Q: What does HSE give for CrCdGaF6 in P312, No. 149 (remark: without LO-TO splitting)?
A: The maximum zone-center phonon frequency (no LO-TO splitting) is 510 cm^-1.

Task: estimate the GFN1-xTB (tight binding) result for ordered InP0.5As0.5 in R3m, No. 160 (biaxially strained by +1% in the (0001) plane).
Answer: E_strain 1.682 meV per atom and mean in-plane stress σ∥ (positive = tensile) 0.976 GPa

Q: What does AM05 give for Ga5In3As8 in P3m1?
A: The calculated band-gap energy is 0.00 eV.

Task: estimate the PET-OMat-S (machine-learned potential) result for SrAgSi in P6_3/mmc, No. 194 (remark: without LO-TO splitting).
Answer: maximum zone-center phonon frequency (no LO-TO splitting) 262 cm^-1

Q: What does GGA-PBEsol give for LiSrSb in P4/nmm (remark: doubtful)?
A: The directionally averaged hole effective mass (harmonic mean) is 0.265 m₀.

Task: estimate the PBE0+SOC result for Sr4N2HI in R-3m (remark: without LO-TO splitting).
Answer: maximum zone-center phonon frequency (no LO-TO splitting) 752 cm^-1

Q: What does SevenNet-0 (machine-learned potential) give for FePtNi10 in C2/m, No. 12 (-2.4% [010] uniaxial strain, lateral dimensions fixed)?
A: The lowest zone-center optical phonon frequency (negative if imaginary) is 90.97 cm^-1.

Q: What does DD-RSH-CAM give for B4P3N in Imm2 (+2% biaxial strain in the (010) plane)?
A: The calculated lowest direct band-gap energy E_dir is 1.261 eV.